DFT results

orthorhombic Sr2MgGa3Sn4 (C222) / DFT-r2SCAN / density of states within about 0.4 eV of the Fermi level: 0.339 states/eV per atom
tetragonal SnTeS (P42mc) / DFT (LDA) / shear modulus (Hill average): 8.66 GPa / Young's modulus (Hill average): 23.90 GPa / Poisson's ratio (Hill average): 0.380
orthorhombic Co2Te2ClBr (Pmm2) / r²SCAN+rVV10 / lattice constant a: 3.563 Å / lattice constant b: 5.127 Å / lattice constant c: 7.285 Å
Pt3Cu2 (P-3m1), (10-10) surface, 4.7 Å film / DFT (LDA) / density of states within about 0.2 eV of the Fermi level: 1.044 states/eV per atom
Ti2N2S (Cmc21), (010) surface, 11.8 Å film / DFT-r2SCAN / electron affinity: 4.05 eV
InSnSb (P3m1) / SevenNet-l3i5 (machine-learned potential) (remark: without LO-TO splitting) / top optical phonon: 110 cm⁻¹
Cs2RhF4Cl2 (I4/mmm) / DFT-HSE06 / energy of formation: -2.03 eV per atom
tetragonal Sc2ZrGaN (P4/mmm), neutral Ga vacancy (V_Ga), 40-atom host supercell, chemical potentials taken from the elemental phases / r²SCAN+SOC (remark: doubtful: it includes the strain energy of another functional's geometry) / defect formation energy: 3.95 eV
rhombohedral Ta3Nb3Pt2 (R32) / DFT-PBEsol / volume: 16.9 Å³ per atom
tetragonal MgHf2Zr (P4mm) / TM / density of states within about 0.4 eV of the Fermi level: 0.925 states/eV per atom
Zr2TiSnTe8 (P2/m), sheet, 2 layers / r²SCAN+D3(BJ) / work function: 5.30 eV
tetragonal In4AlAs5 (I-4), (100) slab, t_film = 19.0 Å / N12-SX / calculated smallest direct gap: 1.506 eV
monoclinic CaFeO2Cl (C2/m), (100) slab, t_film = 18.7 Å / HSE03 (remark: not the ground state; doubtful: this k-mesh is coarse for a metal) / ionization potential: 6.73 eV
monoclinic H2MnP2O7 (C2/c) / LDA+U / largest spin moment on one atom: 4.644 μB
tetragonal Hf4TaSb4 (I4/m) / MS1 (remark: doubtful: it includes the strain energy of another functional's geometry) / energy of formation: -0.42 eV per atom
Sc2Pd2Sn (P4/mbm) / DFT-r2SCAN / volume: 18.9 Å³ per atom
orthorhombic MgZnO2 (Pmc21), (010) slab, t_film = 16.8 Å / WC (remark: doubtful: it includes the strain energy of another functional's geometry) / surface energy: 1.30 J/m²
La3In5 (Cmcm) / DFT-r2SCAN / density of states within about 0.4 eV of the Fermi level: 0.686 states/eV per atom
orthorhombic VIr5 (Amm2) / DFT-r2SCAN / density of states within about 0.4 eV of the Fermi level: 0.846 states/eV per atom
tetragonal LaNiRuAl2 (P4/nmm) / SevenNet-l3i5 (machine-learned potential) / volume: 18.2 Å³ per atom
CaRh2GaSi (I4mm) / DFT-HSE06 / calculated band gap: 0.00 eV
AsP (R-3m), S substituting for P, 1 in 26 / r²SCAN+D3(BJ) / substitution energy: 0.94 eV
TlOCl, free-standing 2D crystal / HSEsol / electron affinity: 6.23 eV
monoclinic Fe4CoPdNi2 (Pm), neutral Pd vacancy (V_Pd) (next to 2 Co, 8 Fe and 3 Pd), 48-atom host supercell, chemical potentials taken from the elemental phases / DFT-r2SCAN / defect formation energy: 2.18 eV
tetragonal CaRhCoP2 (I-4m2), (100) slab, t_film = 3.9 Å / DFT-PBEsol / net moment: 0.00 μB per atom
tetragonal Ti5Pt3 (P-4m2), Cu at the Pt position (Cu_Pt) (12-fold site), site fraction 1/12 / DFT-r2SCAN / density of states within about 0.4 eV of the Fermi level: 0.808 states/eV per atom
orthorhombic PtNi2Cu5 (Pbam) / DFT-r2SCAN / lattice constant a: 5.106 Å / lattice constant b: 10.19 Å / lattice constant c: 3.597 Å
eta-UO3, (100) slab, t_film = 10.4 Å / r²SCAN+rVV10 / ionization potential: 7.24 eV
monoclinic BaGaTaO5 (C2/c), (110) slab, t_film = 10.7 Å / HSE12 / ionization potential: 6.63 eV
IrNiCuAl (F-43m) / DFT-r2SCAN / density of states within about 0.2 eV of the Fermi level: 0.443 states/eV per atom / mean Fermi velocity: 4.634 10⁵ m/s
orthorhombic ScAgTe2O8 (Cmmm) / DFT-PBEsol / volume: 12.6 Å³ per atom
AuCu2In (I-4m2), Ag substituting for Au, 1 in 9 / PET-OMat-S (machine-learned potential) / substitution energy: 0.40 eV